DFT results

PBEsol+DMFT predicts that hexagonal LuNi₄Sb₂Y (P6̄m2) ((1,1) superlattice) has a largest long-lived d-shell local moment in the paramagnetic state of 0.084 Bohr magnetons, a largest instantaneous d-shell magnetic moment of 0.970 Bohr magnetons and a ratio of the quasiparticle effective mass to the band mass of 1.292.
PBEsol+DMFT gives orthorhombic Fe₂Ni₅Pd₅ (Pmmm) ((1,1) superlattice) a largest long-lived d-shell local moment in the paramagnetic state of 2.923 Bohr magnetons and a largest instantaneous d-shell magnetic moment of 3.044 Bohr magnetons.
PBEsol+DMFT predicts that a 2D form of AsCo₂Te₂ (double layer, interlayer rotation 180°, Te at the Co top site) has a largest long-lived d-shell local moment in the paramagnetic state of 0.093 Bohr magnetons, a largest instantaneous d-shell magnetic moment of 1.349 Bohr magnetons and a ratio of the quasiparticle effective mass to the band mass of 1.264.
PBEsol+DMFT predicts that tetragonal AlCd₂HfPd₄ (P4/mmm) ((1,1) superlattice) has a largest long-lived d-shell local moment in the paramagnetic state of 0.000 Bohr magnetons, a largest instantaneous d-shell magnetic moment of 0.669 Bohr magnetons and a ratio of the quasiparticle effective mass to the band mass of 1.007.
PBEsol+DMFT gives rhombohedral Cd₃Co₂Mg₄Zn₃ (R3̄m) ((2,2) superlattice) a largest long-lived d-shell local moment in the paramagnetic state of 0.540 Bohr magnetons, a largest instantaneous d-shell magnetic moment of 1.405 Bohr magnetons and a ratio of the quasiparticle effective mass to the band mass of 1.498.
PBEsol+DMFT gives NiPdAl (P4/mbm) (1 + 1 superlattice) a largest long-lived d-shell local moment in the paramagnetic state of 0.123 Bohr magnetons, a largest instantaneous d-shell magnetic moment of 0.972 Bohr magnetons and a ratio of the quasiparticle effective mass to the band mass of 1.395.
PBEsol+DMFT gives Ir2CoNi (I-4m2) a largest long-lived d-shell local moment in the paramagnetic state of 0.388 Bohr magnetons, a largest instantaneous d-shell magnetic moment of 1.536 Bohr magnetons and a ratio of the quasiparticle effective mass to the band mass of 1.409.
PBEsol+DMFT predicts that Ti4Mn3Rh (P4/mmm) has a largest long-lived d-shell local moment in the paramagnetic state of 0.591 Bohr magnetons, a largest instantaneous d-shell magnetic moment of 2.008 Bohr magnetons and a ratio of the quasiparticle effective mass to the band mass of 1.385.